At the r²SCAN+rVV10 level, C<sub>7</sub>H<sub>7</sub>KO<sub>6</sub>S (space group P-1) shows a shear modulus G of 6.8 GPa, a Young's modulus of elasticity of 18.2 GPa, a Poisson ratio of 0.34, a mass per unit volume of 1.88 g/cc, a B of 16.6 GPa and a universal elastic anisotropy (A<sub>U</sub>) of 6.0.
At the r²SCAN level, YNiPt (space group Imma) shows an imaginary part of the dielectric constant due to interband transitions at 0.5 eV of 66, an imaginary part of the dielectric constant due to interband transitions at 0.75 eV of 74, an imaginary part of the dielectric constant due to interband transitions at 1 eV of 46, an imaginary part of the dielectric constant due to interband transitions at 1.25 eV of 28, an imaginary part of the dielectric constant due to interband transitions at 1.5 eV of 26 and an imaginary part of the dielectric constant due to interband transitions at 2 eV of 29.